First-principles data

According to DFT (PBEsol), BiO6Ti2Y (space group #107) has a formation energy of -2.60 eV per atom.
According to HSE06+BSE, AlGeO5Y (space group #55) has a refractive index at 589 nm with excitons of 1.959.
At the r2SCAN meta-GGA level, ordered Ti0.5Hf2.5Ta2 (space group #123) shows a volume of 20.0 Å³ per atom.
According to DFT-LDA, ordered MgSe0.5S0.5 (space group #115) (-3% [100] uniaxial strain, lateral dimensions fixed) (remark: doubtful) has a hole mass (harmonic mean over directions) of 0.574 m_e.
According to HSE06+D3(BJ), anorpiment (As2S3) has a mean electron effective mass of 0.76 electron masses.
At the BLYP level, ZrVCu2Ge4 (space group P4mm) shows a volume of 16.6 Å³ per atom.
According to SCAN, Mg3HgTeSe3 (space group Imm2) (remark: doubtful: it includes the strain energy of another functional's geometry) has an energy relative to the R3m order of 3.673 meV/atom.
According to vdW-DF2, Br3Zn (space group #5) (remark: doubtful: it relaxed to a cell whose proportions differ from the given one's by over 8%) has a hole mass (harmonic mean over directions) of 1.950 m_e, a shear modulus (Hill average) of 6.18 GPa, a Young's modulus (Hill average) of 15.80 GPa, a Poisson's ratio (Hill average) of 0.278 and a longitudinal speed of sound in a polycrystal of 2.328 km/s.